DFT results

- bixbyite In2O3, Zn dopant on an In site paired with a vacant In site, 6-fold O-coordinated In site (mean distance 2.18 Å) and 6-fold O-coordinated In site (mean distance 2.19 Å), total magnetic moment 2 μB for q = 0 and 1 μB for q = -1: r2SCAN mass-weighted atomic displacement between the relaxed 0 and -1 charge states 4.42 amu^½ Å, ΔR_max between charge states 0 and -1 0.69 Å
- first transition state in the aqueous oxidation of the Si-Si bond of Si(SiH3)2F-SiH3 (a cluster model of silicon) by H2O2 with NH3, 3 further explicit waters, etchant at 1 mol/L, its parts already together, multistep oxidation; at this point: Si-O forms and H transfer: ωB97M-V/SMD//B3LYP-D4 Wiberg bond index of the Si–Si bond to the leaving group 0.97, IAO charge on the central Si atom 0.54 e, intrinsic atomic orbital (IAO) charge of the departing silicon 0.40 e, Wiberg bond index (WBI) for the incipient Si–O bond 0.16
- H-passivated Si(001)-(2×1), reaction SiCl4(g) + H* → SiCl3* + HCl(g) (exchange with a surface group; the two bonds swap partners) at a surface Si atom, 2.36 nm² surface cell: rev-vdW-DF2//r2SCAN+rVV10 (remark: not checked against measurements) adsorption energy before reaction, E(adsorbed) − E(separated) -0.30 eV, reaction energy ΔE, separated reactants → separated products 0.35 eV, energy of reaction from isolated reactants to adsorbed products, before any product desorbs 0.18 eV, E_des of the gaseous product 0.18 eV
- bare Cu2O(111), surface Cu atom (bonded to O; 1.0 Å below the adsorbate-free surface's top heavy atom; one of 3 alike) beside reacted SiH2(NHtBu)2 (split into C8H21N2Si (on Cu and O) and OH (with O from the slab, with no bond to the surface)), coverage 0.81 per nm²: r2SCAN ΔSCF on r2SCAN+rVV10 geometries (remark: its lab check passed, but had no case like this; another termination may be more stable; the surface is metastable, as it has a lower form; includes a rearrangement of the slab; its calibration, in a metal, may not carry over; other products may be lower; less sure for a transition metal in a compound) Cu 2p3/2 binding energy (referenced to the vacuum level of the adsorbate-free surface, calibrated to one measured line) 937.54 eV
- short-circuited Mo(110)/wurtzite Al0.67Sc0.33N(0001)/Mo(110) capacitor, 8 cation planes thick, ordered alloy with zigzag chains of the rarer cation, bcc Mo strained to fit the film, abrupt single-domain model, with Pt in place of the metal of the electrode's first plane at its top interface: PBEsol on r2SCAN+rVV10 geometries (remark: not checked against measurements; an electrode reconstructed) interface-averaged electron Schottky barrier in the up-polarized state minus that in the down-polarized state -0.23 eV, excess energy of the P↑ state over the P↓ state -1.46 J/m²
- gas-phase silylation reaction HfI4 + Si2Cl6 → Hf(SiCl3)I3 + SiCl3I: PBE0-D3(BJ)//ωB97X-D3(BJ) (remark: not checked against measurements; an atom bridges the metal and another atom in the product) enthalpy of reaction at 298 K 105.7 kJ mol⁻¹
- amorphous In-Zn mixed oxide with a molar In-to-Zn ratio of 1:5, O atom (neighbours Zn at 1.96 Å (which has 4 O), Zn at 2.00 Å (5 O), In at 2.16 Å (6 O), In at 2.18 Å (6 O)), no defects, quench #1, broadening = 1 eV, energy calibrated to expt. ZnO peak: r2SCAN with a full core hole (remark: not checked against measurements; a learned potential made the glass) cross section at the 1st of 2 maxima in the O K-edge NEXAFS spectrum 0.81 Mb, σ_peak (O K-edge, 2nd of 2 peaks) 0.91 Mb
- OsSi (osmium silicide) in Pm-3m, cubic: r2SCAN (remark: not checked against measurements) ballistic conductance per cross-sectional area of the bulk crystal for [011] transport at room temperature 0.457 ×10¹⁵ S/m²
- baddeleyite (ZrO2), Ir dopant on a Zr site, charge +3, spin 2, about C1 symmetry, nucleus: Zr with 7 O at 2.04 to 2.26 Å, 3.23 Å from the atom with the most spin: HSE06 (remark: hardly checked against measurements for such a metal; the isotropic part lacks core polarization) ⁹¹Zr anisotropic hyperfine coupling constant b (A∥ = a + 2b) -0.85 MHz
- amorphous mixed oxide of indium, gallium and zinc in the atomic proportions 1:4:1, mean spectrum of 8 random O atoms, no defects, quench #6, broadening = 1 eV, energy calibrated to expt. ZnO peak: r2SCAN with a full core hole (remark: such values missed their lab check; a learned potential made the glass) photon energy at which the O K-edge absorption cross section first reaches 0.25 Mb 532.33 eV, centroid energy of the O K-edge absorption spectrum between 528 and 548 eV 538.68 eV, O K-edge absorption peak energy (single peak) 534.7 eV
- hydrolysis of Si(OH)3–OSi(OSiH3)3 (a cluster mimicking SiO2) at the Si–O bond promoted by H3PO4(aq), extra explicit waters: 3, etchant: 1 M, mechanism: associative: ωB97M-V/SMD//B3LYP-D4 (remark: this method missed its lab check) reactant complex (RC) electronic energy relative to infinitely separated reactants -56.3 kJ mol⁻¹, electronic energy change from the separated reactants to the first transition state (forming the Si-O bond) -9.6 kJ mol⁻¹, E_el(adduct intermediate) − E_el(separated reactants) -29.7 kJ mol⁻¹, ΔE_el(TS2, Si–O cleavage + 2 H transfers) vs. separated reactants 5.6 kJ mol⁻¹, ΔE_elec of the product complex vs. separated reactants -41.8 kJ mol⁻¹
- freestanding (001)-oriented HfO2 thin film 6 cation layers thick, cut from the ferroelectric orthorhombic Pca2_1 phase, polar axis [001], 2 HF added to each side of the 26 Å² surface cell, positive and negative refer to the as-cut polarization: HSE06 on r2SCAN+rVV10 geometries (remark: not checked against measurements; the film left that phase as it relaxed, and what it became depends on the search; sensitive to the arrangement of H; the k-mesh can miss a band edge) electron affinity of the positive polar surface 1.33 eV